Al2O3/GaN(0001), Al atom (bonded to 4 O at 1.76 to 1.80 Å; 2.5 Å from the defect's centre; 1.6 Å into the amorphous Al2O3 from the interface at the N face (000-1) of GaN) at an N vacancy (charge +1; 0.9 Å into the GaN from the interface at the N face (000-1) of GaN) in a stack by r²SCAN ΔSCF on HSE06 geometries (remark: atoms' shifts narrowly missed their lab check; one small model of the interface; the glass has partly ordered; the frozen core made Al's shifts 12% off in test molecules) -> Al 2p BE shift vs. the same atom without the defect 0.72 eV
zincblende AlAs in F-43m, missing Al atom complexed with a missing As atom (VAl–VAs), charge 0, atom: Al with 3 As at 2.39 to 2.41 Å, 3.0 Å from the defect by r²SCAN ΔSCF (remark: such values missed their lab check, which had only other elements; one k-point can split like atoms by about 0.3 eV; less sure, as charge may have moved towards the hole) -> ΔEB(Al 2p) relative to the perfect crystal 0.66 eV, screening contribution to the Al 2p binding-energy shift with respect to the pristine crystal -0.10 eV